Computed values

compound	space group	system	theory	remark	result
germanium monosulfide	-	two-dimensional crystal	PBE	-	mean distance to the nearest neighbour 2.424 Å; height between the outermost atoms 2.563 Å; lattice constant a 3.655 Å; mean distance from the S site to its 3 nearest neighbours 2.453 Å
TiSi3O8	No. 12	-	PBE	doubtful	mean electron mass 2.51 electron masses
LuDyFe4	No. 216	biaxial ε∥ = -2.4%, (001) plane	PBEsol	-	volume 14.2 Å³ per atom
Ti3SiC4	No. 215	-	LDA	-	mean electron mass 0.75 electron masses
ordered CdSe0.5Te0.5	No. 156	-1% [1-100] uniaxial strain	bond-order (force field)	-	energy relative to the unstrained cell 0.278 meV/atom; uniaxial stress, positive in tension -0.406 GPa
MoIrO6	No. 123	-	PET-OMat-S (machine-learned potential)	-	volume 13.7 Å³ per atom
Ge3Si3N8	C2	+2.4% uniaxial strain along [001]	PBE	-	mean electron mass 0.38 electron masses
NaTlO	No. 62	at 8 GPa	PBE	-	calculated band gap 0.87 eV
ordered Ge0.5Sn0.5S0.5Te0.5	No. 123	-	PBE	-	volume 26.9 Å³ per atom
Ag2TaSbO6	No. 148	-	AM05	-	energy of formation -1.38 eV per atom
CoCu	No. 12	-	r2SCAN	-	net moment 0.92 μB per atom
ordered Sn0.5Ge0.5S1.75Se0.25	No. 156	-	PET-OMat-S+D3(BJ) (machine-learned potential)	-	shear modulus (Hill average) 19.44 GPa; Young's modulus (Hill average) 50.13 GPa; elastic constant C11 126.3 GPa; elastic constant C12 49.11 GPa; elastic constant C13 16.17 GPa; elastic constant C33 32.60 GPa